Simulation summary

At the vdW-DF3-opt2 level, Rh2CuGe (Fm-3m, No. 225) shows a second-order elastic constant C44 of 86.66 GPa, a Poisson's ratio νH in the Hill approximation of 0.351, a longitudinal sound velocity vl (polycrystalline) of 5.386 km s⁻¹, a transverse elastic wave velocity in the polycrystal of 2.578 km s⁻¹ and an elastic-constant Debye temperature TD of 365.7 K.